According to r2SCAN, orthorhombic La₅Ni₆ (space group #65) has a hyperbolic window width of 0.00 eV and an absorptive part ε_2 of the interband dielectric function averaged from 800 to 2500 nm of 35.